First-principles data

[ωB97M-V/SMD//B3LYP-D4] the intermediate in the aqueous cleavage of the Hf-O bond of Hf(OH)3-OHf(OH)3 (a cluster model of HfO2) by HF, 2 further explicit waters, etchant at 1 mol/L, a path on which the metal first binds the new group; at this point: with the bond whole and a new group other than water on the metal: Hf-O Wiberg bond order (bond to the leaving group) = 0.49, intrinsic atomic orbital charge on the central Hf = 1.77 e, intrinsic atomic orbital charge on the leaving O = -0.82 e, Hf-F Wiberg bond order (new bond) = 0.65
[ωB97M-V/SMD//B3LYP-D4] transition state of OH⁻-mediated Hf-O bond scission in Hf(OH)₃-OHf(OH)₃ (a HfO₂ cluster model) in aqueous solution, 4 further explicit waters, etchant at 1 mol/L, hydrolysis; at this point: Hf-O breaks: Hf-O Wiberg bond order (bond to the leaving group) = 0.11